Computed values

Cd2K2OSe2 (C2/m, no. 12), +3% (010) biaxial strain
functional: SevenNet-0 (machine-learned potential)
energy relative to the unstrained cell: 6.214 meV/atom
mean in-plane stress, positive in tension: 1.170 GPa

Cs2PdH4 (P42/mnm), +3.6% uniaxial strain along [001]
functional: PET-OMAD-S (machine-learned potential)
energy relative to the unstrained cell: 1.225 meV/atom
uniaxial stress, positive in tension: 0.434 GPa

cubic Hf3N4, [110] axis strained by +3%, remaining dimensions unchanged
functional: PBEsol
energy relative to the unstrained cell: 11.16 meV/atom
uniaxial stress, positive in tension: 10.20 GPa

HgBe3Te4 (P-43m, no. 215), (110) biaxial strain, ε_∥ = +3%, ε_⊥ = 0
functional: GFN1-xTB (tight binding)
energy relative to the unstrained cell: 23.38 meV/atom
mean in-plane stress, positive in tension: 4.920 GPa

AlLiK2H6 (Fm-3m, no. 225), +1.6% (001) biaxial strain
functional: r²SCAN+D3(BJ)-ATM
energy relative to the unstrained cell: 1.066 meV/atom
mean in-plane stress, positive in tension: 0.902 GPa

wurtzite CdS (P6_3mc, no. 186), uniaxially strained by +2% along [0001]
functional: r²SCAN+D3(BJ)-ATM
energy relative to the unstrained cell: 2.020 meV/atom
uniaxial stress, positive in tension: 1.314 GPa

GeBi4Te7 (P-3m1), -0.8% uniaxial strain along [11-20]
functional: optB86b-vdW
energy relative to the unstrained cell: 0.339 meV/atom
uniaxial stress, positive in tension: -0.405 GPa

geikielite (MgTiO3) (R-3), -1.5% uniaxial strain along [0001]
functional: PBEsol
energy relative to the unstrained cell: 1.814 meV/atom
uniaxial stress, positive in tension: -3.507 GPa